[LDA] CaMgGe [P31m], neutral Mg vacancy, 27-atom cell, from the pure elements (remark: doubtful: it includes the strain energy of another functional's geometry): E_f = 1.77 eV
[TM] ScPSe [P4/nmm, tetragonal]: enthalpy of formation = -1.34 eV per atom
[r2SCAN+rVV10] Al4AuPdY2 [Amm2, orthorhombic]: volume per atom = 19.0 Å^3/atom
[HSE] InPS2Se2 [P1, triclinic], yttrium at the indium position (Y_{In}), 1-in-6 replacement: calculated largest gap near EF = 2.842 eV, calculated energy separation between the highest filled and lowest empty states = 2.842 eV
[GGA-PBEsol] Al6Au3Co [P3m1, trigonal], cadmium at the gold position (Cd_{Au}) (next to 7 Al), 1-in-12 replacement: density of states within about 0.4 eV of the Fermi energy = 0.262 states/eV per atom
[r²SCAN] Zr4GeSi [P4/mcc, tetragonal], (101) surface plane, 4.1 Å thick film: E_vac − EF = 3.50 eV
[r²SCAN] Hf3Zr2Ti2N7 [C2/m]: bulk modulus K = 272 GPa
[HSEsol] Al3InPd4La2 [C222, orthorhombic], neutral indium-on-lanthanum antisite defect (In_{La}), 30-atom simulation cell: density of states within about 0.4 eV of the Fermi energy = 0.469 states/eV per atom
[HSE06+D3(BJ)] PtSnVSe6 [Cm, monoclinic], two-dimensional (2D) nanosheet, 1L nanosheet: max. atomic spin moment ms = 1.322 μ_B
[r2SCAN+D3(BJ)] VSiTe [P4/nmm]: volume per atom = 18.8 Å^3/atom
[OFR2] Hf3Zr2Se6Te4 [P3m1], neutral Se vacancy (site 1 of 6), 45-atom cell: density of states within about 0.4 eV of the Fermi energy = 0.340 states/eV per atom
[LDA] Bi2OS2 [C2/m, monoclinic], two-dimensional (2D) nanosheet, layer count 2: ionisation energy = 5.45 eV
[HSE] Au7Mn [C2/m, monoclinic], molybdenum at the manganese position (Mo_{Mn}), 1-in-4 replacement (remark: doubtful: it includes the strain energy of another functional's geometry): energy of substitution = 2.52 eV
[HSE] WVNb2C3 [R3m, rhombohedral] (remark: doubtful: it includes the strain energy of another functional's geometry): enthalpy of formation = -0.41 eV per atom
[GGA-PBEsol] D019 Fe3Ga [P63/mmc], Cr substituting for Fe, 1 in 18 (remark: doubtful): energy of substitution = 0.45 eV
[optB88-vdW] MoNi5 [F-43m], Re substituting for Mo, 1 in 4: density of states within about 0.4 eV of the Fermi energy = 1.069 states/eV per atom